NH3 on clean Mo(110), molecularly adsorbed at 0.89 per nm² / r2SCAN+rVV10 / shortest interfacial N-Mo bond, adsorbate N to substrate Mo 2.29 Å / largest change in N–H bond distance upon adsorption 0.003 Å
NHNH/β-Mo2N(001) (mixed Mo/N termination) / rev-vdW-DF2 / nearest-neighbour N_ads–Mo_surf distance 2.18 Å / length of the N–H bond in the adsorbed state 1.03 Å / intra-adsorbate N–N bond length 1.44 Å